r2SCAN meta-GGA gives a suspended (100)-oriented film, 0.46 nm in thickness, of zirconium(III) nitride (Fm$\bar{3}$m) (2 ML thick) a separation of atomic planes 1 and 2 from the top after relaxation of 2.231 angstrom.
r2SCAN-D4//ωB97X-D3(BJ) gives GaCl$_2$⁻ formation through loss of neutral NC$_4$H$_8$ in DEA to gaseous GaCl$_2$(NC$_4$H$_8$) (ligand: pyrrolidino) (remark: not checked against measurements) a thermochemical reaction threshold ΔE(0 K) of -0.12 eV.